Computed values

Compound & Space group & Theory & Result \\
\hline
tetragonal sodium iron arsenide (NaFeAs) & P4/nmm, #129 & PET-OMAD-S (machine-learned potential) & shear modulus (Hill average) 30.89 GPa; Young's modulus (Hill average) 76.44 GPa; elastic constant C11 110.8 GPa; elastic constant C12 28.53 GPa; elastic constant C13 30.74 GPa; elastic constant C33 56.06 GPa \\
A15 Ta3Au & Pm-3n, #223 & PET-OMAD-S (machine-learned potential) & shear modulus (Hill average) 67.89 GPa; Young's modulus (Hill average) 182.5 GPa; elastic constant C11 357.2 GPa; elastic constant C12 113.6 GPa; elastic constant C44 44.94 GPa; Poisson's ratio (Hill average) 0.344 \\